orthorhombic Ag₃CuIn₈ (C222) (uniaxial strain ∥ [100]: -0.8%) was studied in r²SCAN (remark: doubtful), where its elastic strain energy equals 0.344 meV atom⁻¹.